[HSE06] diamond cubic elemental silicon, Au–F complex (Au_Si–F_i), charge 0, spin 1, about Cs symmetry, nucleus: Si with 4 Si at 2.36 Å, 3.72 Å from the atom with the most spin, mean of 2 alike (remark: the ground state is unsure; the isotropic part lacks core polarization): ²⁹Si HFC Axx (principal value of smallest magnitude) = -6.79 MHz, middle principal silicon-29 HFC value by magnitude = -7.05 MHz, silicon-29 hyperfine interaction along the principal axis of strongest coupling = -11.0 MHz